crystal; symmetry; case; method; remark; result
TbZn3; Pnma; -; r2SCAN; doubtful: it includes the strain energy of another functional's geometry; heat of formation -0.4 eV per atom
CsGdTe4; P4/nbm; neutral Gd self-interstitial (Gd(i)), supercell of 24 atoms; PBEsol; doubtful; "net spin magnetisation per cell 34.44 μB; highest spin moment of any atom 6.956 μB"
SrCaAg4Ge2S8; P222; -; GW (G0W0@HSE06); -; "threshold energy for strong absorption (10 per micrometer) 3.484 eV; optical reflectance for 589 nm light 19.41 %; n at 589 nm 2.575; extinction coefficient at 589 nm 0.011; n at 193 nm 2.569; extinction coefficient at 193 nm 1.464"
AlPO4; Cmcm; Sn substituting for P, 1 in 8; PBEsol; -; substitution energy 6.7 eV